HSE06 with spin-orbit coupling run on Bi15AlO24 (P1) finished: HSE06 spin splitting at the conduction band minimum = 10 meV, linear spin-splitting coefficient at the conduction band minimum (HSE06) = 0.27 eV Å, Rashba contribution to the spin texture at the conduction band edge (HSE06) = 17 %, HSE06 single-axis weight of the spin polarisation at the bottom of the conduction band = 74 %, HSE06 overall share of conduction-band-edge spins along a single axis = 74 %, valley splitting at the valence band maximum (HSE06) = 0.000 meV